{"compound": "CoF4Sr", "space_group": "I4_1/a, #88", "method": "r2SCAN+U", "largest spin moment within a sphere [μB]": 2.58}
{"compound": "PdSiV", "space_group": "Pnma, #62", "method": "r2SCAN meta-GGA", "largest spin moment within a sphere [μB]": 1.90, "best other order less best altermagnet [meV per magnetic atom]": -112}
{"compound": "AgCrMo2O8", "space_group": "P-3m1, #164", "method": "r2SCAN+U", "largest spin moment within a sphere [μB]": 2.37}
{"compound": "Cl2OOs", "space_group": "Immm, #71", "method": "r2SCAN+rVV10", "largest spin moment within a sphere [μB]": 0.39}
{"compound": "Cs2MnS2", "space_group": "Ibam, #72", "method": "r2SCAN+rVV10", "largest spin moment within a sphere [μB]": 4.08}
{"compound": "Ni2NpSi2", "space_group": "I4/mmm, #139", "method": "r2SCAN meta-GGA", "largest spin moment within a sphere [μB]": 3.53}
{"compound": "LaScY", "space_group": "P4/nmm, #129", "method": "r2SCAN meta-GGA", "largest spin moment within a sphere [μB]": 0.20}
{"compound": "CrRh6Al5", "space_group": "Immm", "method": "r2SCAN meta-GGA", "largest spin moment within a sphere [μB]": 3.04}